r2SCAN+rVV10 gives P42/mnm MoO2(101) on F-43m GaP(110) a shortest film–substrate distance of 1.67 Å and a dipole-induced potential shift at the interface of -1.01 eV. r2SCAN+rVV10 with HSE06 band edges gives F-43m ZnS(110) on I4mm BaSrTi2O6(100) [perovskite (110)] an E_v(ZnS) - E_v(BaSrTi2O6) of 2.10 eV and an E_c(ZnS) - E_c(BaSrTi2O6) of 2.20 eV. HSE06 + SOC gives the Ga0.3125In0.6875As–In0.5625Al0.3125Ga0.125As heterointerface on a (001) In0.625Al0.375As substrate an E_c(In0.5625Al0.3125Ga0.125As) - E_c(Ga0.3125In0.6875As) of 0.384 eV, an E_v(Ga0.3125In0.6875As) - E_v(In0.5625Al0.3125Ga0.125As) of 0.167 eV, a calculated bandgap of Ga0.3125In0.6875As of 0.464 eV and a calculated bandgap of In0.5625Al0.3125Ga0.125As of 1.02 eV. DD-RSH-CAM with spin-orbit coupling gives LaY2BiTa2O12 (C2/c) a calculated DD-RSH-CAM minimum direct gap minus fundamental gap of 0.00 eV. HSE06 + SOC predicts that the Ga0.5625In0.4375As–Ga0.875In0.125As heterointerface on a (001) In0.125Al0.875As substrate has an E_c(Ga0.875In0.125As) - E_c(Ga0.5625In0.4375As) of 0.174 eV, an E_v(Ga0.5625In0.4375As) - E_v(Ga0.875In0.125As) of 0.0847 eV, a calculated bandgap of Ga0.5625In0.4375As of 0.764 eV and a calculated bandgap of Ga0.875In0.125As of 1.02 eV. r2SCAN+rVV10 predicts that a Zn2PN3(100) [Cmc2_1]/Cr2O3(01-12) [R-3c] junction has an ideal work of separation (W_sep) of 2.75 J m⁻², a shortest film–substrate distance of 1.96 Å and a dipole-induced potential shift at the interface of -0.596 eV. r2SCAN+rVV10 with HSE06 band edges gives the ZnO(10-10) [P6_3mc]/BiVO4(010) [Pbcn] interface an E_v(ZnO) - E_v(BiVO4) of 1.01 eV and an E_c(ZnO) - E_c(BiVO4) of -0.0171 eV. r2SCAN+rVV10 predicts that a La(0001) [P6_3/mmc]/RbO(011) [Immm] junction (remark: this method failed a lab check: work of separation) has an ideal work of separation (W_sep) of 0.403 J m⁻². DFT-r2SCAN gives KC9 (P-62m) a K_0 of 97 GPa. DFT-r2SCAN gives ordered In0.8Ga0.2N (P2_1, monoclinic) a G-modulus of 65 GPa and a modulus of elasticity of 171 GPa. r2SCAN+rVV10 gives a ScSb(100) [Fm-3m]/BaTiO3(100) [P4mm] junction (remark: this method failed a lab check: work of separation) an ideal work of separation (W_sep) of 1.67 J m⁻². r2SCAN+rVV10 with HSE06 band edges predicts that the Nb2GaC(0001) [P6_3/mmc]/GaN(0001)A [P6_3mc] interface, lattice match 2 (remark: this method failed a lab check: a barrier's change between two metals on one substrate) has a φ_Bn of 1.14 eV and a φ_Bp of 2.05 eV.